{"compound": "Ba3In2O4S2(101) surface", "space_group": "I4/mmm, tetragonal", "system": "4.2 Å thick layer", "method": "r2SCAN", "theoretical bandgap energy [eV]": 1.43}
{"compound": "Mg7Sn(100) surface", "space_group": "I4/mmm, tetragonal", "system": "11.2 Å thick layer", "method": "HSE06", "theoretical bandgap energy [eV]": 0.00}
{"compound": "TiV4Cr(010) surface", "space_group": "C2/m, monoclinic", "system": "4.1 Å thick layer", "method": "r²SCAN+rVV10", "theoretical bandgap energy [eV]": 0.00}
{"compound": "TiCoNi2Al2", "space_group": "Cmmm", "method": "HSE06", "theoretical bandgap energy [eV]": 0.00}
{"compound": "BaNiGe2", "space_group": "P21/m, monoclinic", "method": "LDA", "theoretical bandgap energy [eV]": 0.00}
{"compound": "Ti3Zn2O", "space_group": "P4132", "system": "(001) surface, 10.1 Å film", "method": "HISS", "theoretical bandgap energy [eV]": 0.00}
{"compound": "ScIBr", "space_group": "P21/m, monoclinic", "method": "HSE06+D3(BJ)", "theoretical bandgap energy [eV]": 0.00}
{"compound": "TiCu5Ag3", "space_group": "Imm2", "method": "HSEsol", "theoretical bandgap energy [eV]": 0.00}
{"compound": "CeTeCl", "system": "(001) surface slab, roughly 8 Å in thickness, outermost Te sites occupied by S", "method": "r2SCAN", "theoretical bandgap energy [eV]": 0.00}
{"compound": "In2Sb2Se3Te3", "space_group": "C2/m, monoclinic", "system": "two-dimensional crystal, thickness 1 layer", "method": "HSE12", "theoretical bandgap energy [eV]": 0.00}
{"compound": "Cs2CuMnI5Cl", "space_group": "Fmm2, orthorhombic", "method": "PBEsol+DMFT", "remark": "doubtful: differences from other cells or methods may come from unequal k-meshes, smearings or other settings", "theoretical bandgap energy [eV]": 0.00}
{"compound": "CaPbSn2Te3S", "space_group": "C2/m, monoclinic", "method": "PBEsol", "remark": "doubtful: the gap is so narrow that the bands may be crossed or inverted", "theoretical bandgap energy [eV]": 0.05}